DFT results

| Formula | Space group | Method | Remark | ω_max(Γ) [cm^-1] |
|---|---|---|---|---|
| NaClO4·H2O | C2/c | r2SCAN meta-GGA | without LO-TO splitting | 3756 |
| SbScSe3 | R3m | r²SCAN+rVV10 | without LO-TO splitting | 273 |